Calculations on the band of the Si-O stretch of OH bonded to Ru and Si (mixed with the bend of CH bonded to two C and Ru; one mode per cell) at the reacting site before the step O-Ru(C5H5)* + H2O + H2O → O-Ru(OH)* + CpH + H2O (earlier: RuCp2 binds at O-H and loses Cp as CpH) on α-cristobalite SiO2(101) with 4.9 single silanols per nm² (1.6 nm² cell) with rev-vdW-DF2 (remark: such values missed their lab check in r2SCAN+rVV10) yield a harmonic wavenumber of 836 cm^-1.